DFT results

compound; space group; theory; result
orthorhombic Ca3In2O6; #26; G₀W₀@r2SCAN (with r2SCAN's spin-orbit coupling added); "computed Eg^dir (G0W0+SOC) 4.39 eV; computed G0W0+SOC direct–fundamental gap difference 0.02 eV"
cubic TlY3; #221; r2SCAN meta-GGA; E_form -0.25 eV/atom
monoclinic CdC4N2H14Br4; #14; r2SCAN+D4; E_form -0.44 eV/atom
orthorhombic Fe2Ge7U3; #65; r2SCAN meta-GGA; lowest antisite pair formation energy 1.76 eV
tetragonal ReTc2Ti3; #123; r2SCAN meta-GGA; computed energy band gap 0.00 eV
orthorhombic K2Se2Te; #36; a learned potential, on slabs that it relaxed and DFT didn't; "average surface energy of the equilibrium crystal shape from slabs relaxed with a machine-learned potential rather than DFT 0.29 J/m^2; surface area share of the dominant form in the equilibrium morphology (slabs relaxed by ML potential, not DFT) 33 %; flatness of the Wulff construction from slabs optimized with a machine-learned interatomic potential and not with DFT 1.01; equilibrium morphology elongation (slabs optimised with an ML potential, not with DFT) 1.01; equilibrium morphology sphericity (slabs optimised by ML potential, not by DFT) 0.94"
tetragonal KLiTe; #129; r2SCAN+rVV10; "crystal density 3.27 g/cc; energy relative to competing phases -69 meV/atom; cohesive energy 2.94 eV/atom"
triclinic Lu2Mo4O15; #2; r2SCAN+U; "modulus of rigidity 37 GPa; elastic modulus 93 GPa"